First-principles data

Calculations on the gas-phase reaction GaH2(OEt) → GaH2(OH) + C2H4 with ωB97M(2)//PBE0-D3(BJ) (remark: not checked against measurements) yield a molar enthalpy of reaction, Δ_rH_m, at 298 K of 54.8 kJ mol⁻¹.

Calculations on the reaction H* + H* → H2(g) (recombinative desorption) at the two atoms of one dimer (Si-H and Si-H) on Si(001)-(2×1), otherwise clean, 1 subsurface P atom under the site (2.36 nm² simulation cell) with transition-state theory on rev-vdW-DF2//r2SCAN+rVV10 (remark: r2SCAN+rVV10 missed its lab check on barriers) yield a decadic logarithm of the kinetic constant for passing over the barrier, k in s⁻¹, at 400 °C of -4.4, a decadic logarithm of the kinetic constant for passing over the barrier, k in s⁻¹, at 600 °C of -0.3, a decadic logarithm of the kinetic constant for passing over the barrier, k in s⁻¹, at 800 °C of 2.3 and a decadic logarithm of the kinetic constant for passing over the barrier, k in s⁻¹, at 1000 °C of 4.1.

Calculations on a Zn atom (bonded to 4 O; to 5 O without the defect; 2.28 Å from the defect) at an O vacancy (charge 0; the missing O was bonded to 3 In and 2 Zn; nearest metals In at 1.5 Å, Zn at 2.2 Å, Zn at 2.3 Å, In at 2.6 Å and In at 2.6 Å) in amorphous In-Zn-O with In:Zn = 1:5 with DFT-r2SCAN (remark: not checked against measurements; a learned potential made the glass; with the core hole its sign may differ) yield a Zn 1s binding energy shift without final-state effects, relative to the Zn average in the defect-free film of 0.04 eV and an initial-state contribution to the Zn 1s binding energy shift, referenced to the same atom with no defect present of 0.54 eV.

With r2SCAN+rVV10//rev-vdW-DF2, we obtain for an adlayer of dmap on Al-terminated θ-CuAl2(001) (1.83 nm² cell, dmap: 1-dimethylamino-2-propoxide) (remark: not checked against measurements) an average formation energy ΔE_form per adsorbed species at 0.5 adsorbates/nm², with gaseous CH4, H2O, NH3 and H2 as references of 2.35 eV, an average formation energy ΔE_form per adsorbed species at 1.1 adsorbates/nm², with gaseous CH4, H2O, NH3 and H2 as references of 2.44 eV, an average formation energy ΔE_form per adsorbed species at 1.6 adsorbates/nm², with gaseous CH4, H2O, NH3 and H2 as references of 2.60 eV, an average formation energy ΔE_form per adsorbed species at 2.2 adsorbates/nm², with gaseous CH4, H2O, NH3 and H2 as references of 2.80 eV, an average formation energy ΔE_form per adsorbed species at 2.7 adsorbates/nm², with gaseous CH4, H2O, NH3 and H2 as references of 2.99 eV and an average formation energy ΔE_form per adsorbed species at 3.8 adsorbates/nm², with gaseous CH4, H2O, NH3 and H2 as references of 3.39 eV.

With HSE06 on r2SCAN geometries, we obtain for an O atom (bonded to 3 In and 1 Ga; 3.35 Å from the defect) at an O vacancy (charge +2; the missing O was bonded to 3 In and 1 Zn; nearest metals In at 2.4 Å, In at 2.4 Å, In at 2.4 Å, Zn at 2.9 Å and In at 3.2 Å) in non-crystalline In–Ga–Zn oxide with [In]:[Ga]:[Zn] = 3:1:2 (remark: such values missed their lab check; a learned potential made the glass) a ¹⁷O QCC (C_Q) of -1.68 MHz.

Calculations on AlMe2Cl adsorbed on amorphous SiO2 with 4.1 Si-CH3 per nm² (molecular adsorbate, areal density 0.69 nm⁻²) with CCSD(T)-corrected RPA+rSE//r2SCAN+rVV10 (remark: not checked against measurements; one small patch, and a learned potential made the glass; counts from the monomer, though the vapour can be largely dimers) yield an adsorbate binding energy Eb (more negative = stronger binding) of -0.92 eV.

Calculations on a Si atom (bonded to 4 O at 1.60 to 1.65 Å; 1.2 Å into the amorphous SiO2 from the interface) in a stack of amorphous Y2O3 on amorphous SiO2 with HSE06 ΔSCF (remark: atoms' shifts narrowly missed their lab check; one small model of the interface; the frozen core made Si's shifts 12% too large in test molecules) yield a ΔBE(Si 2p) vs. the amorphous SiO2 interior mean of -0.57 eV.

Calculations on a V_Hf center in m-hafnium dioxide (charge -3, spin 1/2, about C1 symmetry, nucleus: O with 4 Hf at 2.17 to 2.29 Å and 1 O at 2.20 Å, 2.2 Å from the atom with the most spin) with r2SCAN on HSE06 geometries (remark: this charge is never the stable one; in a test radical the isotropic part was over 25% off the all-electron value) yield a ¹⁷O Fermi contact term of -65.8 MHz and an axial component of the ¹⁷O hyperfine tensor, (A∥ − A_iso)/2 of -34.6 MHz.

Calculations on the gas-phase ion-pair formation e⁻ + Nb(O)Me2 → Nb(O)Me⁺ + CH3⁻ + e⁻ with B2GP-PLYP-D3(BJ)//ωB97X-D3(BJ) (remark: not checked against measurements) yield a thermodynamic threshold energy at 0 K of 10.25 eV.

Calculations on an O atom (bonded to 1 In and 3 Zn; 3.37 Å from the defect) at an O vacancy holding one H (charge +1; as H on metal; the missing O was bonded to 3 In; nearest metals In at 1.9 Å, In at 2.1 Å, In at 2.1 Å, Zn at 3.2 Å and Zn at 3.4 Å) in amorphous InGaZnO4 of low density (4.75 g/cm³) with LAK on r2SCAN geometries (remark: such values missed their lab check; a learned potential made the glass) yield a ¹⁷O QCC (C_Q) of 3.01 MHz.

Calculations on HI adsorbed on clean Ge(100)-(2×2), primitive cell, buckled dimers (coverage 0.78 per nm², reacted: split into I (on Ge) and H (on Ge), 1 I-H bond opened) with HSE06-D3//r2SCAN+rVV10 (remark: the same calculation in r2SCAN+rVV10 missed its lab check) yield a reactive adsorption energy relative to the gas-phase molecule (negative = exothermic) of -2.35 eV.

Calculations on a surface Si atom (bonded to 3 Si, and to O of the adsorbate; 0.3 Å below the adsorbate-free surface's top heavy atom) beside reacted WOCl4 (split into Cl2OW (on Si) and 2 × Cl (on Si)) on unpassivated silicon (100) in the p(2×2) tilted-dimer structure (adsorbate coverage of 0.85 per nm²) with r2SCAN+rVV10 (remark: other products may be lower) yield a minimum Si–Si bond length of 2.35 Å, a largest bonded Si–Si distance of 2.55 Å and a length of the Si-O bond to the adsorbed species of 1.72 Å.

With DFT-r2SCAN, we obtain for vacancy-compensated Ba-doped Hf0.5Zr0.5O2 (monoclinic, P21/c) with 3.12% Ba on cation sites and 1.56% vacancies on O sites (fully relaxed Zr16Hf15BaO63 supercell, one special quasi-random structure) (remark: not checked against measurements) a calculated band-gap energy (counting any defect levels) of 4.3 eV.

Calculations on MoF6 adsorbed on Mo/N-terminated β-Mo2N(001) with rev-vdW-DF2 yield a shortest adsorbate-surface Mo-Mo bond length of 3.30 Å, a shortest F–Mo bond length between adsorbate and surface of 2.07 Å and a max. Mo-F bond length (adsorbate) of 2.08 Å.

Calculations on the scandium–niobium neutral-atom pair in isolation (lowest electronic state found, unrestricted calculation) with scalar-relativistic ωB97M-V (remark: unlike r2SCAN's) yield a Nα − Nβ at R = 1.2 Å of 2, a Nα − Nβ at R = 1.3 Å of 2, a Nα − Nβ at R = 1.4 Å of 2, a Nα − Nβ at R = 1.5 Å of 2, a Nα − Nβ at R = 1.6 Å of 2 and a Nα − Nβ at R = 1.8 Å of 2.

With ωB97M-V//ωB97X-D3(BJ), we obtain for the gas-phase dissociation Ni(C2Me2)(CO)3⁻ (in loosely held pieces) → Ni(C2Me2)(CO)2⁻ + CO (C2Me2: 2-butyne) (remark: not checked against measurements; the double hybrid and the other functionals disagree) a fragmentation energy at 0 K of 0.89 eV.